DFT results

compound; symmetry; method; plasma frequency [eV]; rms Fermi velocity [×10⁵ m/s]; resistivity times mean free path [×10⁻¹⁶ Ω m²]; lowest plasma frequency [eV]; highest plasma frequency [eV]; resistivity times mean free path along best axis [×10⁻¹⁶ Ω m²]
Ni₂TaTeSe; Pnma; r2SCAN+rVV10; 2.81; 3.22; 21.7; 0.57; 3.46; 14.3